DFT results

Q: What does PBEsol give for PrPt4B (space group P6/mmm)?
A: The energy to lift an f electron into the empty bands, in the Hubbard-I limit is 3.8 eV.